Simulation summary

r²SCAN+rVV10 gives the reaction C8H11O2Si* + H2O → C8H12O3Si + H* at a full inhibitor layer of trimethoxy(phenyl)silane (bound by SiPh(OMe)3 + H* → SiC8H11O2* + CH4O; 2.1 per nm²) on amorphous SiO2 surface with an OH density of 4.1 nm⁻² (surface cell area 1.45 nm²) (remark: one patch of a glass that a learned potential made; the slab has a lower form) a Si-O distance at the transition state (a bond that the reaction forms) of 1.77 Å, a H-O distance at the transition state (a bond that the reaction forms) of 1.36 Å, a O-H distance at the transition state (a bond that the reaction breaks) of 1.09 Å, a Si-O distance at the transition state (a bond that the reaction breaks) of 2.12 Å, a lower bound on the transition state's imaginary frequency of 477 cm-1 and a zero-point correction to the transition-state energy (relative to the separated reactants) of 0.03 eV.